Calculations on a Zn atom (bonded to 3 O; to 4 O without the defect; 2.50 Å from the defect) at an O vacancy holding one H (charge +1; as H on metal; the missing O was bonded to 1 In and 3 Zn; nearest metals Zn at 1.8 Å, Zn at 2.0 Å, In at 2.4 Å, Zn at 2.5 Å and Zn at 3.0 Å) in a-InZnO (In:Zn = 1:3) with LAK on r²SCAN geometries (remark: such values missed their lab check; a learned potential made the glass) yield a ⁶⁷Zn NMR quadrupolar coupling parameter C_Q of 45.1 MHz.
With r2SCAN, we obtain for an In atom (bonded to 6 O at 2.07 to 2.29 Å) in a-InGaO (In:Ga = 1:5) (pristine, quenched model 8) (remark: such values missed their lab check, which had only other elements; a learned potential made the glass) a QCC C_Q for In-115 of -257 MHz and a quadrupolar asymmetry of 0.89.